Q: What does HSE06 give for a carbon-on-oxygen substitution next to a carbon-on-oxygen substitution in ordered Hf0.5Zr0.5O2 (Pc, No. 7) (polar orthorhombic phase, Hf and Zr in alternate (001) planes, charge -1, spin 1/2, on the O site with 2 Hf and 2 Zr at a mean 2.19 Å and the O site with 2 Hf and 2 Zr at a mean 2.19 Å, about C1 symmetry, nucleus: Zr with 6 O at 2.04 to 2.76 Å and 2 C at 2.17 to 2.21 Å, 2.21 Å from the atom with the most spin) (remark: hardly checked against measurements for such a metal; this charge is never the stable one; the isotropic part lacks core polarization)?
A: The axial ⁹¹Zr hyperfine coupling b (A∥ = a + 2b) is 1.03 MHz.